Calculated properties

crystal, case, functional, remark, energy of the transition state with respect to the separated reactants [eV], "ETS − EIS, with the adsorbed state as initial state (IS) [eV]"
bare copper(111), "reaction [C4H9S]* + Ta(NtBu)(NMe2)3 → NMe2* + [C4H9S]Ta(NtBu)(NMe2)2 (Ta(NtBu)(NMe2)3 = (tert-butylimido)tris(dimethylamido)tantalum) at a full inhibitor layer of butanethiol (bound by BuSH → C4H9S* + ½ H2; 6.1 per nm²), simulation cell cross-section 1.48 nm²", r2SCAN+rVV10, "not checked against measurements; a surface atom is drawn up, over an unknown barrier; an inhibitor lifts off the surface, over an unknown barrier; from a constrained structure, not a true saddle", 3.00, 3.56
(2×1)-O/W(110) with 1/2 ML of O at 3-fold sites, "reaction [C4H9S]* + Ru(EtCp)2 → EtCp* + [C4H9S]Ru(EtCp) (Ru(EtCp)2 = bis(ethylcyclopentadienyl)ruthenium) at a full inhibitor layer of butanethiol (bound by BuSH → C4H9S* + ½ H2; 5.3 per nm²), simulation cell cross-section 1.70 nm²", rev-vdW-DF2//r2SCAN+rVV10, "not checked against measurements; an inhibitor lifts off the surface, over an unknown barrier; from a constrained structure, not a true saddle", 6.03, 6.57